{"compound": "Sn₃SbF₉", "space_group": "Pbcm", "method": "r²SCAN", "electron mass parallel to the c-axis [m₀]": 0.66, "electron m* (∥ a) [m₀]": 1.3, "electron effective mass along b [m₀]": 1.5}
{"compound": "MgFeRuP₂ (magnesium iron ruthenium phosphide)", "space_group": "I4̄m2", "method": "r²SCAN", "formation enthalpy [eV per atom]": -0.55}
{"compound": "KCaBiCl₆ (potassium calcium bismuth chloride)", "space_group": "P3̄1c", "method": "r²SCAN+rVV10", "centre of gravity of the occupied Cl 3p states with respect to the top of the valence band [eV]": -1.42}
{"compound": "CsAsSe₂", "space_group": "P2₁/c", "method": "r²SCAN+rVV10", "ΔE_hull [meV atom⁻¹]": 0.0, "cohesive energy (E_coh) [eV per atom]": 3.07, "crystallographic density Dx [g/cm^3]": 4.54}
{"compound": "K3Li2VF8", "space_group": "P-3m1", "method": "r²SCAN+U", "mean atomic volume [Å^3/atom]": 14.4}
{"compound": "KOs2O8", "space_group": "P-1", "method": "r²SCAN+rVV10", "density of electronic states at εF [per eV per atom]": 0.35}
{"compound": "Li₄AlIrO₆ (lithium aluminum iridium oxide)", "space_group": "C2", "method": "HSE", "calculated direct gap Eg^dir [eV]": 1.17}
{"compound": "VAg₂O₃F", "space_group": "P2₁/c", "method": "HSE", "calculated bandgap [eV]": 2.94}
{"compound": "Sr₂RhPtZn intermetallic", "space_group": "Imm2", "method": "r²SCAN", "Fermi-level DOS projected onto Sr 4d orbitals (per eV per Sr atom)": 0.27, "Fermi-level DOS projected onto Rh 4d orbitals (per eV per Rh atom)": 0.39, "Fermi-level DOS projected onto Pt 5d orbitals (per eV per Pt atom)": 0.14, "Fermi-level DOS projected onto Zn 3d orbitals (per eV per Zn atom)": 0.010}
{"compound": "La₃SbN", "space_group": "P6₃/mmc", "method": "r²SCAN+rVV10", "D(EF) with spin-orbit interaction [per eV per atom]": 0.61}
{"compound": "RuZnLaSrO₆", "space_group": "Pc", "method": "r²SCAN", "compression modulus [GPa]": 156}
{"compound": "Ca2P2Se6", "space_group": "R-3", "method": "r²SCAN+rVV10", "mean Bader effective charge QB of Ca [e]": 1.49, "mean Bader effective charge QB of P [e]": 0.43, "mean Bader effective charge QB of Se [e]": -0.64}